formula	space group	case	method	result	observed
AlIr	R-3m	(11-20) surface, 5.6 Å film	LDA	work function φ 4.84 eV	-
tantalum monocarbide (TaC)	P63mc	(10-10) facet, 14.7 Å thick	PBEsol	work function φ 4.80 eV	TaC (Fm-3m): work function = 3.8 eV
ordered GeS0.5Te0.5	Cm	(010) facet, 6.0 Å thick	PBE	nearest-neighbor distance averaged over all atoms 2.508 Å; film thickness t from the outermost nuclear positions 4.192 Å; smallest interatomic separation 2.225 Å	-
stishovite (SiO2)	P42/mnm	(100) surface, 8.5 Å film	non-SCC DFTB (tight binding)	γ_surf 0.87 J/m^2	SiO2 (phase not stated): mean surface energy = 0.307 J/m² (silica)